First-principles data

Formula, System, Method, Remark, Average Born effective charge of Ho [e], Average Born effective charge of Hf [e], Average Born effective charge of Zr [e], Average Born effective charge of O [e]
polar orthorhombic (Pca21) Hf0.5Zr0.5O2 with Ho on 18.8% of the cation sites and compensating vacancies on 4.69% of the O sites, "stress-free, one quasi-random Hf13Zr13Ho6O61 cell", r2SCAN+rVV10, the polar phase is strongly distorted; a more distorted form of the stress-free polar phase is lower, 3.94, 5.15, 5.23, -2.60